| formula | symmetry | system | method | result |
|---|---|---|---|---|
| rhombohedral CoPtNiSi3 | R3m, no. 160 | neutral Pt antisite on the Ni site (PtNi), 24-atom supercell, elemental reference states | DFT-PBEsol | formation energy 0.1 eV |
| tetragonal Sr2PdPt3Sb4 | P-4m2, no. 115 | neutral Sb antisite on the Sr site (SbSr), 30-atom simulation cell | TM | density of states within about 0.4 eV of the Fermi level 0.435 states/eV per atom |